DFT results

formula; system; theory; remark; result
amorphous InGaZnO_x (In/Ga/Zn molar ratio 3/2/1); hydroxyl's O at an O vacancy holding two H (charge +2); LAK ΔSCF on r2SCAN geometries; a learned potential made the glass; O 1s binding energy shift scatter (1σ, 8 sites) 0.35 eV
amorphous InGaZnO4; O atom (of those within 4 Å) whose 1s level changes most at an O vacancy (charge +2); r2SCAN ΔSCF; "not checked against measurements; a learned potential made the glass; some sites include a lasting rearrangement of the glass"; O 1s binding energy shift scatter (1σ, 71 sites) 0.38 eV